r2SCAN predicts that Sr2H2IBr [P2_1/m] has an electronic permittivity by r2SCAN of 3.90. r2SCAN gives La2NI2Br [Ibam] an electronic permittivity by r2SCAN of 5.11.